1. Sr2ZrSnO6 [P4/m], +2% biaxial strain in the (001) plane: HSE06 hybrid DFT calculated E<sub>g</sub>^dir 5.431 eV
2. SnZrCa<sub>2</sub>O<sub>6</sub> [Amm2], constrained to the Ca<sub>2</sub>TiSnO<sub>6</sub> lattice: DFT (PBE) mean nearest-neighbour (NN) spacing 2.050 Å, mean distance between the zirconium site and the 5 closest atoms 2.006 Å
3. V<sub>3</sub>ZrSi<sub>4</sub> [Pm]: DFT (PBE) mean distance between the vanadium site and the 7 closest atoms 2.571 Å
4. CdCl<sub>2</sub> (cadmium dichloride), nanosheet, uniaxial ΔL/L<sub>0</sub> = +3% along the in-plane direction orthogonal to a shortest lattice vector: DFT (PBEsol) energy relative to the unstrained structure 2.514 meV/atom, in-plane uniaxial stress (+ tensile, − compressive) 0.785 N/m
5. Zr<sub>3</sub>HfO<sub>8</sub> [Pm-3m]: DFT (PBEsol) E<sub>f</sub> -3.5 eV per atom
6. Ti<sub>2</sub>Pb<sub>3</sub>O<sub>7</sub> [I4/mmm]: r2SCAN meta-GGA E<sub>f</sub> -2.3 eV per atom
7. ZrHfCN [P2/m], -0.5% [001] uniaxial strain: DFT (PBEsol) a-axis length 5.624 Å, unit-cell parameter b 3.244 Å, c 5.591 Å, mass density 10.21 g/cc, mean nearest-neighbour (NN) spacing 2.285 Å, minimum first-shell coordination distance d<sub>min</sub> of N 2.295 Å
8. Mo<sub>2</sub>WNbS<sub>8</sub> [P3m1], -0.75% [1-100] uniaxial strain: PBE+D3(BJ) energy relative to the unstrained structure 0.690 meV/atom, longitudinal stress in uniaxial tension (+) or compression (−) -1.556 GPa